When YScSe3 (R3) is calculated with r2SCAN+rVV10, the c_v at 298 K is 0.320 kJ/(kg K).
We ran r²SCAN on KZn4(BO3)3 (P2/c) and found that its c_v at 298 K is 0.598 kJ/(kg K).
We ran r²SCAN on AgMn2InS4 (I-42m) and found that its c_v at 298 K is 0.397 kJ/(kg K).
We ran r²SCAN on La4MnOS6 (P6_3mc) and found that its c_v at 298 K is 0.339 kJ/(kg K).
When CuTa2F12 (P-1) is calculated with r2SCAN+rVV10, the c_v at 298 K is 0.466 kJ/(kg K).
We ran r2SCAN+rVV10 on Ba3SiS5 (Pnma) and found that its c_v at 298 K is 0.339 kJ/(kg K).
When CdZnSe2 (I-42d) is calculated with r2SCAN+rVV10, the c_v at 298 K is 0.284 kJ/(kg K).
When TlGeS2 (Pnma) is calculated with r2SCAN+rVV10, the c_v at 298 K is 0.271 kJ/(kg K).
We ran r2SCAN+rVV10 on ZnSnSbP (Cc) and found that its c_v at 298 K is 0.275 kJ/(kg K).
We ran r²SCAN on ZnIr2Se4 (Fd-3m) and found that its c_v at 298 K is 0.214 kJ/(kg K).
When BiRuTe (P2_1/c) is calculated with r²SCAN, the c_v at 298 K is 0.163 kJ/(kg K).
We ran r²SCAN on Zn2SiSe4 (I-42m) and found that its c_v at 298 K is 0.339 kJ/(kg K).
We ran r2SCAN+rVV10 on Sb2S3 (P-1) and found that its c_v at 298 K is 0.338 kJ/(kg K).
We ran r²SCAN on KSbB2O6 (Cc) and found that its c_v at 298 K is 0.568 kJ/(kg K).
When Ni2PdF6 (P-31m) is calculated with r2SCAN+U, the c_v at 298 K is 0.563 kJ/(kg K).
When Hf3GeO8 (P-43m) is calculated with r²SCAN, the c_v at 298 K is 0.297 kJ/(kg K).
When ZnS2O6·6H2O (P-1) is calculated with r2SCAN+rVV10, the c_v at 298 K is 1.09 kJ/(kg K).
We ran r²SCAN on CuTaS3 (Pnma) and found that its c_v at 298 K is 0.327 kJ/(kg K).
We ran r2SCAN+U on Ba4CoRe2O12 (R-3m) and found that its c_v at 298 K is 0.323 kJ/(kg K).
We ran r2SCAN+rVV10 on ZnGeF4 (P-1) and found that its c_v at 298 K is 0.608 kJ/(kg K).
When ordered Mg0.125Zn0.875Se (F-43m) is calculated with r²SCAN, the c_v at 298 K is 0.338 kJ/(kg K).
We ran r2SCAN+rVV10 on BaGeSe3 (Cmce) and found that its c_v at 298 K is 0.267 kJ/(kg K).
When Zr2N2Se (P6_3/mmc) is calculated with r²SCAN, the c_v at 298 K is 0.344 kJ/(kg K).
When LaMo3(BO3)4 (R32) is calculated with r2SCAN+U, the c_v at 298 K is 0.479 kJ/(kg K).
We ran r2SCAN+U+rVV10 on CoAuF6 (P-1) and found that its c_v at 298 K is 0.444 kJ/(kg K).
When NaGeSbO5 (C2/c) is calculated with r²SCAN, the c_v at 298 K is 0.495 kJ/(kg K).
We ran r²SCAN on Nb4SiSe8 (R3m) and found that its c_v at 298 K is 0.291 kJ/(kg K).
When YSiO (R-3m) is calculated with r²SCAN, the c_v at 298 K is 0.469 kJ/(kg K).
When Ba2(C3O3N3)(OCN) (P-1) is calculated with r²SCAN, the c_v at 298 K is 0.467 kJ/(kg K).
When Ca2CrN3 (P-1) is calculated with r²SCAN, the c_v at 298 K is 0.647 kJ/(kg K).
When MgAl2Se4 (I-42m) is calculated with r2SCAN+rVV10, the c_v at 298 K is 0.399 kJ/(kg K).
We ran r²SCAN on ecandrewsite (ZnTiO3) and found that its c_v at 298 K is 0.590 kJ/(kg K).